Calculated properties

We ran r²SCAN+rVV10 on a surface Ir atom (bonded to 9 Ir, and to Cl of the adsorbate; level with the adsorbate-free surface's top heavy atom; one of 6 alike) beside the adsorbed product of the step TiCl3* → TiCl2* + Cl* (earlier: TiCl4 dissociates at its bond to Cl) on adsorbate-free Ir(111) (areal coverage of 0.98 per square nanometer) (remark: the product may have lower forms) and found that its shortest bond length Ir-Ir is 2.63 Å, its longest bond length Ir-Ir is 2.79 Å and its bond length Ir-Cl (to the adsorbate) is 2.49 Å.